Simulation summary

compound	symmetry	system	theory	remark	result
exchange reaction SnH3Cl(g) + AlH3(g) → SnH4(g) + AlH2Cl(g)	-	-	CCSD(T)//ωB97X-D3(BJ)	not checked against measurements; its basis overbinds saddles with such heavy atoms, so the barrier is probably too low	enthalpy of activation at 298 K (singlet pathway, from separated reactants) -41.9 kJ mol⁻¹
a single F adatom on monolayer h-BN	-	-	r2SCAN+rVV10	-	d_min(adatom–B) at the lowest-energy adsorption site 1.43 angstrom; adatom height at the lowest-energy site, relative to the outermost atom of the clean surface 2.05 angstrom; Bader charge at the lowest-energy site -0.84 e; absolute Hirshfeld spin moment of the adatom at its most stable site 0.04 μB
HCOOH* → COOH* + H* on Rh(211) already carrying 2.8 × 10¹⁴ CH2CHCH2/cm²	-	1.07 nm² cell	rev-vdW-DF2	this method missed its lab check on clean surfaces' barriers; the layer rearranges into a higher form than its reference, and a lower one may exist; any barrier to entering the layer is left out	transition-state energy referenced to the vapor-phase reactant -0.30 eV
surface reaction SiH3Cl* → SiH3* + Cl* over NiSi(111) (Ni/Si termination) at an iPr-amd coverage of 1.3 per nm²	-	1.54 nm² cell, iPr-amd: N,N'-diisopropylacetamidinate	r2SCAN+rVV10//rev-vdW-DF2	the same calculation in rev-vdW-DF2 missed its lab check on clean surfaces' barriers; only an estimate, as no saddle converged	reverse barrier height, Eb,rev, from products at infinite separation on the surface 1.36 eV; transition-state energy referenced to the vapor-phase reactant -0.47 eV
CF4 adsorbed on hydroxylated wurtzite ZnO(0001) with 5.6 bridging OH per nm²	-	coverage 0.92 per nm², intact	ωB97M-V//r2SCAN+rVV10	not checked against measurements; the slab has an unscreened polarization field	energy of adsorption, negative when adsorption is favorable -0.30 eV
reaction Hf(MeCp)2(NH2)* → Hf(MeCp)2* + NH2* on Hf/N-terminated HfN(100)	-	-	harmonic transition-state theory on rev-vdW-DF2	this method missed its lab check on barriers	log10 of the forward rate constant in s⁻¹ at 200 °C 3.5; log10 of the forward rate constant in s⁻¹ at 300 °C 5.3; log10 of the forward rate constant in s⁻¹ at 400 °C 6.6; log10 of the reverse rate constant in s⁻¹ at 300 °C, per site at unit coverages 8.8
surface-fluorinated monoclinic HfO2(-111) (F areal density 18.3 nm⁻²)	-	one impact of a neutral 25 eV Kr atom, incident along the normal, on a line that passes 1.14 Å from F 1.0 Å above the top and 1.30 Å from Hf 0.5 Å below the top, slab at 0 K, depths below the host's highest atom, negative above it	r2SCAN molecular dynamics	one trajectory, not a mean	projectile depth at 55.2 fs -0.80 angstrom; projectile depth at 74.2 fs -0.53 angstrom; projectile depth at 134.2 fs -1.22 angstrom; projectile depth at 181.8 fs -2.34 angstrom; projectile depth at 205.8 fs -2.94 angstrom; projectile depth at 253.8 fs -4.18 angstrom
amorphous Ga-Zn oxide (Ga:Zn = 1:5)	-	O atom (bonded to 4 Zn at 1.91 to 2.05 Å) (the higher in coupling of 2 such), defect-free, quenched sample 6	r2SCAN with semicore states	such values missed their lab check; a learned potential made the glass	¹⁷O QCC (C_Q) 3.07 MHz
α-cristobalite SiO2(101) surface with 4.9 single silanol groups per nm²	-	band of the torsion of SH bonded to Mo (one mode per cell) at the reacting site after the step O-MoCl4* + H2S → O-MoCl3(SH)* + HCl (earlier: MoCl5 binds at O-H and loses Cl as HCl), 1.6 nm² cell	r2SCAN+rVV10	not checked against measurements; the product may have lower forms	infrared band strength per cell for out-of-plane polarisation 12 km/mol
[Ti(C2H5NO2)(OH)(H2O)4]²⁺ in aqueous solution	-	octahedral, doublet, ligand bound by 1 carboxyl O, protonated at amine N; ligand, in any protonation state: glycinate	B3LYP-D4/C-PCM with no outer waters	-	r(Ti–O_carboxyl) 2.068 angstrom; Ti–O(hydroxo) bond length 1.827 angstrom; shortest Ti–O(water) distance 2.103 angstrom; longest Ti–O(H2O) bond 2.210 angstrom
diamond cubic Si	-	H at an interstitial site adjacent to substitutional Ag, in its lowest form at each charge	DFT-r2SCAN	the spin is unsure	lowest eigenvalue of the elastic dipole tensor in charge state 0 (positive for lattice expansion) 6.3 eV; second-largest principal component of the elastic dipole tensor for charge state 0 (positive if the defect expands the lattice) 6.3 eV; P1 in the 0 charge state (elastic dipole principal values ordered P1 ≥ P2 ≥ P3, positive for dilatation of the crystal) 12.3 eV
Ge(100)-p(2×2) (clean, buckled dimers)	-	band of the rock of CH3 bonded to N (the highest in wavenumber of 4 such; one mode per cell) at the reacting site after the step SiMe3(NMe2) → SiMe3* + NMe2*, 1.3 nm² cell	r2SCAN+rVV10	not checked against measurements; the product may have lower forms	infrared band strength per cell for out-of-plane polarisation 1.7 km/mol
amorphous InGaZnO4	-	In atom (with a share of the trapped electrons; neighbours O at 2.10, 2.12, 2.18 and 2.34 Å; nearest metal In at 2.93 Å; 1.58 Å from the defect) at an O vacancy with one H 4.2 Å away (charge -1; as H on metal; the missing O was bonded to 2 In, 1 Ga and 1 Zn; the metals nearest to the vacant site are In at 1.6 Å, In at 2.0 Å, Zn at 2.2 Å, Ga at 3.3 Å and Ga at 3.4 Å)	HSE06 on r2SCAN geometries	such values missed their lab check, which had only other elements; a learned potential made the glass; metals trap two of the electrons, and in HSE06 such forms are almost never as stable as charge +1	C_Q(¹¹⁵In) 258 MHz; quadrupolar asymmetry 0.30
BiSbTe3	P2/m, monoclinic	Mo replacing Bi, an ordered alloy	r2SCAN+rVV10	the spin is unsure	number of singly occupied orbitals in the 0 charge state 3; local magnetic moment on the Mo atom in charge state 0, within its PAW sphere 2.44 μB
Sn4Ni3	C2/m, monoclinic	Ni3Sn4-type structure, axes b < c < a, β = 105°, in tension along [001], other stresses relaxed	RPBE	-	true tensile stress σ at ε = 1% 1.05 GPa; true tensile stress σ at ε = 2.5% 2.39 GPa; true tensile stress σ at ε = 5% 4.10 GPa; true tensile stress σ at ε = 7.5% 5.08 GPa; true tensile stress σ at ε = 8.8% 5.32 GPa; true tensile stress σ at ε = 10% 5.36 GPa
β-Si3N4(0001) with 6.0 NH2 and 6.0 NH per nm²	-	etch step (*N)2(*NH)Si(CH3) + HCl(g) → (*N)2(*NH)SiCl + CH4(g) (HCl replacing CH3), 1.50 nm² cell	r2SCAN+rVV10	-	Δμ⊥ per cell (outward positive, post-step minus pre-step surface, any gas product gone) -0.17 e Å